compound; symmetry; functional; electron effective mass [m_e]
tetragonal CeNF; P4/nmm; r2SCAN meta-GGA; 15.00
triclinic K2GeVF6; P-1; r2SCAN+U; 1.20
Fr2PbI2Cl2; I4/mmm; r2SCAN+rVV10; 0.41
rhombohedral KCu2AsBr6; R-3; r2SCAN+rVV10; 0.96
monoclinic Tl2Pb3US6; C2/m; r2SCAN+rVV10; 3.30
C2H3KN4O4; P21/c; r2SCAN+rVV10; 20.00
Na3SnCl6; R3; r2SCAN+rVV10; 15.00
orthorhombic K2Se2S; Cmc21; r2SCAN+rVV10; 0.51